N2 adsorbed on the Si-precovered (15.4 nm⁻²), Co/Si-terminated (100) surface of CoSi, slab area 1.17 × 10⁻¹⁴ cm² per cell by rev-vdW-DF2 → net Bader charge on the adsorbate -0.03 e, work function change on adsorption 0.00 eV, highest harmonic wavenumber of the adsorbate 2337 cm-1
wurtzite AlN (P63mc), B on Al's site next to Si on Al's site, in its lowest form at each charge by HSE (remark: not checked against measurements) → change in formation energy at a hydrostatic volume change of -1.5% (charge -1, Fermi level at the valence band top) -103 meV, change in formation energy at a hydrostatic volume change of +1.5% (charge -1, Fermi level at the valence band top) 93 meV, change in formation energy at -2% biaxial strain in the (001) plane (charge -1, Fermi level at the valence band top) -65 meV, change in formation energy at +2% biaxial strain in the (001) plane (charge -1, Fermi level at the valence band top) -30 meV, change in formation energy at -1% strain under uniaxial stress along [100] in the most favourable orientation (charge -1, Fermi level at the valence band top) -92 meV, change in formation energy at +1% strain under uniaxial stress along [100] in the most favourable orientation (charge -1, Fermi level at the valence band top) -62 meV
amorphous In-Ga-Zn oxide (In:Ga:Zn = 1:3:2), O atom (neighbours Ga at 1.85 Å (which has 4 O), Zn at 1.90 Å (4 O), Ga at 2.09 Å (5 O); 3.48 Å from the defect) at an O vacancy (charge +2; the missing O was bonded to 3 Ga; nearest metals Ga at 1.7 Å, Ga at 1.9 Å, Zn at 3.1 Å, Zn at 3.3 Å and Ga at 3.4 Å), 1 eV broadening, energy scale calibrated to ZnO's measured peak by r²SCAN with a full core hole (remark: such values missed their lab check; a learned potential made the glass; includes a lasting rearrangement of the glass) → onset of the O K-edge absorption (where the cross-section reaches 0.25 Mb) 531.98 eV, centroid of the O K-edge absorption (over 528 to 548 eV) 538.63 eV, peak energy of the O K-edge absorption (1st of 3 peaks) 533.9 eV, peak energy of the O K-edge absorption (2nd of 3 peaks) 537.4 eV, peak energy of the O K-edge absorption (3rd of 3 peaks) 542.9 eV
thermal ALD of Mo on Mo(110) from MoO2Cl2, then B2H6, doses: 10 Pa for 2 s then 100 Pa for 10 s, with 5 s purges by a mean-field microkinetic model on RPBE//rev-vdW-DF2 (worse than guessing on published processes) (remark: this model missed its lab check; saturation is unsure, as dense layers rebuild the surface; no growth of Mo, with solid MoB2 favoured; that may be false, as this functional puts deposition too far uphill) → net Mo growth per cycle (100 °C) 0.00 atoms/nm²
thermal Rh ALD on Rh(111) (Rh(hfac)(CO)2/purge/N2H4/purge), doses: 10 Pa for 2 s then 100 Pa for 10 s, with 5 s purges, hfac: hexafluoroacetylacetonate by a mean-field microkinetic model on optB88-vdW//rev-vdW-DF2 (worse than guessing on published processes) (remark: this model missed its lab check; the model has no sink for the precursor's carbon, so any that stays limits growth; self-limited growth) → net Rh growth per cycle (300 °C) 3.3 atoms/nm², net Rh growth per cycle (400 °C) 2.9 atoms/nm²
CH3CH2CH2 adsorbed on the Pt(111) surface by rev-vdW-DF2 → shortest bond from adsorbate C to surface Pt 2.10 Å, C-C bond length within the adsorbate 1.52 Å
appearance of H⁺ from gaseous SiH3 under electron impact (co-products: SiH2 + 2 e⁻) by PBE0-D3(BJ)//ωB97X-D3(BJ) (remark: not checked against measurements) → thermochemical threshold energy at 0 K 16.67 eV
clean α-Al2O3(0001), surface Al atom (bonded to 3 O, and to Cl of the adsorbate; 0.5 Å above the adsorbate-free surface's top heavy atom) beside reacted SiCl4 (split into Cl3Si (on Al and O) and Cl (on Al)), coverage 0.73 × 10¹⁴ cm⁻² by HSE06 ΔSCF on r²SCAN+rVV10 geometries (remark: its lab check passed, but had no case like this; its calibration, in a metal, may not carry over; other products may be lower) → core-level Al 2p3/2 binding energy (from the vacuum level of the adsorbate-free surface, calibrated to one measured line) 77.77 eV